Calculated properties

We ran r2SCAN+rVV10 on HfSbPS6 (space group P-1, No. 2) and found that its magnetization M is 0.00 Bohr magnetons per atom.